Simulation summary

* amorphous Al3O3N, reaction Al-O + H2 → Al-H + H-O of one molecule with one Al-O bond, at one 1.79 Å bond picked as typical, with the attacked Al bonded to 2 O and 2 N, and the leaving O to 3 Al at angles of 119° and 139° to the bond: r2SCAN+rVV10 (remark: this method missed its lab check on reaction energies; a learned potential made the glass; other bonds change too; the search is unsure in glasses with a metal; the attacked bond doesn't fully break) ΔG_r (T = 25 °C, p_i = 1 bar for every gas) 2.82 eV, ΔG_r (T = 400 °C, p_i = 1 bar for every gas) 3.32 eV, ΔG_r (T = 900 °C, p_i = 1 bar for every gas) 4.01 eV
* hydroxylated MgO(111) (13.1 bridging OH/nm²), surface O atom (bonded to 2 H and 3 Mg; donating an H bond to Cl, donating an H bond to O; 0.2 Å above the adsorbate-free surface's top heavy atom) beside intact adsorbed BCl3, coverage 1.09 per nm²: r2SCAN ΔSCF on r2SCAN+rVV10 geometries (remark: its lab check passed, but had no case like this; a bond of the surface opens) binding energy E_b of the oxygen 1s level with respect to the vacuum level of the surface without adsorbates (calibrated to one measured line) 536.38 eV, O 1s binding energy shift relative to the substrate peak 4.15 eV, initial-state contribution to the O 1s core-level shift relative to the substrate peak 3.30 eV, final-state contribution to the O 1s core-level shift relative to the substrate peak 0.85 eV
* non-crystalline SiO2 bearing 4.1 surface OH groups per nm², reaction O-H* + O-Al(OH)2* → (O)2Al(OH)* + H2O (condensation; following O-H* + AlMe3 → O-AlMe2* + CH4 and then O-AlMe2* + H2O → O-AlMe(OH)* + CH4 and then O-AlMe(OH)* + H2O → O-Al(OH)2* + CH4; the grafted Al is bonded to one O and one OH of the surface), 1.45 nm² cell: r2SCAN+rVV10 (remark: one patch of a glass that a learned potential made) zero-point energy correction to the activation energy -0.09 eV, ZPE change from reactants to separated products -0.09 eV
* amorphous Ga-Zn oxide (Ga:Zn = 1:2), Ga atom (neighbours O at 1.87, 1.89 and 1.90 Å; nearest metal Zn at 2.77 Å; 1.71 Å from the defect) with the most spin in its sphere at an O vacancy holding one H (charge 0; as H on metal; the missing O was bonded to 2 Ga and 1 Zn; nearest metals Ga at 1.7 Å, Ga at 2.0 Å, Zn at 2.1 Å, Zn at 2.5 Å and Zn at 3.4 Å): HSE06 on r2SCAN geometries (remark: a learned potential made the glass; this form is never the stable one in HSE06) integrated s spin density within the atom's PAW sphere 0.115 electrons, p-orbital spin population in the atom's PAW sphere 0.103 electrons, l = 2 spin population in the atom's PAW augmentation sphere 0.008 electrons
* non-crystalline In–Ga–Zn oxide with [In]:[Ga]:[Zn] = 3:1:2, 12 O atoms (those within 4 Å of the defect) at an O vacancy (charge +2; the missing O was bonded to 1 In, 2 Ga and 1 Zn; nearest metals Zn at 2.2 Å, Ga at 2.3 Å, Ga at 2.4 Å, In at 2.5 Å and Zn at 3.4 Å): DFT (r2SCAN) (remark: not checked against measurements; a learned potential made the glass; without the cell's charged background, about 0.2 eV higher per unit of positive charge) mean O 1s binding energy shift in the initial-state approximation, relative to the same atoms without the defect 0.21 eV
* unpassivated a-HfO2, recoil ejection of O from the surface, kick along the outward normal to the O atom, which has 4 O-Hf bonds to the surface and lies 2.20 Å below the highest atom, 1.19 nm² cell at 0 K: RPBE on r2SCAN geometries (remark: not checked against measurements; a learned potential made the glass) single-point removal energy of neutral O with no geometry optimization 8.62 eV
* Ga7AlAs8 (F-43m), Ir on Ga's site, an ordered alloy, on the 4a site with 4 As neighbours at a mean 2.46 Å: r2SCAN with HSE06 band edges (remark: spin-orbit coupling matters here, and is left out; less sure for a partly filled d or f shell; a charge may not be stable) (2+/+) double donor level above the valence band 0.15 eV, (2+/+) double donor level below the conduction band 1.33 eV
* zirconium disilicide (Cmcm), Mo_i diffusion, axes c < a < b: PBEsol on r2SCAN geometries (remark: not checked against measurements) migration barrier within the (010) plane 2.99 eV, upper bound on the barrier to 3D long-range migration, E_m 5.49 eV, solution energy at the highest saddle point, relative to bulk Mo 4.57 eV
* bare Ir(111), band of the antisymmetric Mo-F stretch of F bonded to Ir and Mo (one mode per cell) at the reacting site after the step MoF6 → MoF5* + F*, 1.0 nm² cell: rev-vdW-DF2 (remark: such values missed their lab check in r2SCAN+rVV10; the product may have lower forms) harm. freq. 327 cm⁻¹
* reaction SiN(CH3)2* → N(CH3)2* + Si* on Sc/Si-terminated ScSi(010) (axes c < a < b): harmonic transition-state theory on rev-vdW-DF2 (remark: this method missed its lab check on barriers) base-10 logarithm of the forward reaction rate constant in s⁻¹ at 200 °C 9.6, base-10 logarithm of the forward reaction rate constant in s⁻¹ at 300 °C 10.2, base-10 logarithm of the forward reaction rate constant in s⁻¹ at 400 °C 10.7, log10 of the backward rate constant in site⁻¹ s⁻¹ at 300 °C and unit coverages 5.9
* wurtzite zinc oxide (P63mc), Al_Zn–Ag_Zn, charge 0, C1 symmetry, local vibrational mode: the highest of 8, mainly a stretch of O-Al: PBEsol at r2SCAN's lattice (remark: its lab check passed, but had no case like this) harm. freq. 742 cm⁻¹
* a-InGaZnO4 (cooling rate 3 K/ps), O atom (bonded to 3 In and 1 Zn at 2.06 to 2.55 Å), defect-free, quenched sample 6: r2SCAN with semicore states (remark: such values missed their lab check; a learned potential made the glass) ¹⁷O quadrupole coupling constant (C_Q) 1.75 MHz
* Ag-doped monoclinic HfO2 (P21/c) with Ag on 6.25% of cation sites and charge-compensating vacancies on 4.69% of O sites, stress-free, one quasi-random Hf30Ag2O61 cell: r2SCAN+rVV10 average effective coordination number of Ag 3.5, mean Ag bond length 2.260 Å, average effective coordination number of Hf 6.5, mean Hf bond length 2.116 Å, average effective coordination number of O 3.3, mean O bond length 2.119 Å
* H3PO4-mediated Si–N bond cleavage in the SiF3-N(SiH3)2 cluster model of SiN_x in water, no further explicit waters, etchant at 1 mol/L, associative path: ωB97M-V/SMD//B3LYP-D4 (remark: this method missed its lab check; the change with temperature is unreliable; ωB97M-V's Si-N barriers are far below those from measured etch rates) activation free energy at 80 °C (largest rise from the reactants or any earlier minimum) 54.5 kJ mol⁻¹, per-bond log10 TST rate (rate in s⁻¹) for 1 M etchant at T = 80 °C 4.8, activation free energy at 160 °C (largest rise from the reactants or any earlier minimum) 69.5 kJ mol⁻¹, per-bond log10 TST rate (rate in s⁻¹) for 1 M etchant at T = 160 °C 4.6
* MoSi2 (I4/mmm), cleavage through a sheet of Pd on Mo sites in the (001) plane, C11b structure, 2.44 Pd per nm² or 1 per 4 primitive cells of the plane, neutral cell, cut between atomic planes 1.33 Å apart, with Si outermost on both sides: DFT (r2SCAN) tensile stress across the cleavage plane when rigidly opened by 2.2 Å 4.49 GPa
* gaseous Sn(tBu), name: (tert-butyl)tin: binary-encounter-Bethe (BEB) theory on G0W0 levels//ωB97X-D3(BJ) (remark: not checked against measurements) Maxwellian electron-impact ionization rate coefficient at T_e = 2 eV 1.7e-15 m³/s, Maxwellian electron-impact ionization rate coefficient at T_e = 3 eV 8.4e-15 m³/s, Maxwellian electron-impact ionization rate coefficient at T_e = 5 eV 3.7e-14 m³/s, Maxwellian electron-impact ionization rate coefficient at T_e = 10 eV 1.5e-13 m³/s